rutile TiO2 (P42/mnm) was studied in DFT-r2SCAN, where its formation energy equals -3.31 eV/atom. When it is measured, the formation enthalpy is -944 kJ/mol (rutile, 298.15 K).
LiBa3Cu2Se3F3 (Pmmn) was studied in DFT-HSE06, where its magnetic moment per atom equals 0.00 μ_B/atom.
Cu18Au6InTe (Amm2) was studied in DFT-r2SCAN, where its magnetic moment per atom equals 0.00 μ_B/atom.
Y2ThSiON4 (Cmc2_1) was studied in DFT-r2SCAN, where its volume equals 15.2 Å3/atom.